Simulation summary

We ran r2SCAN+rVV10 on a (0001)-cut slab of B4 (wurtzite, P63mc) AlN with 6 cationic layers and vacuum on both sides (2×2 in-plane supercell, A = 33 Å², 3 OH⁻ added to the positive termination and an equal number of H⁺ to the negative one) (remark: not checked against measurements) and found that its surface stress along the cell's 6.20 Å edge (positive if tensile) is 2.63 N/m, its surface stress perpendicular to the cell's 6.20 Å edge (positive if tensile) is 3.05 N/m and its magnitude of the shear surface stress along the cell's 6.20 Å edge is 0.22 N/m.